Computed values

At the SOGGA11-X level, K₂TaNbO₆ (Imm2) (remark: doubtful: it includes the strain energy of another functional's geometry) shows an energy of mixing from KNbO3 and KTaO3 in the Amm2 structure of 3.732 meV/atom.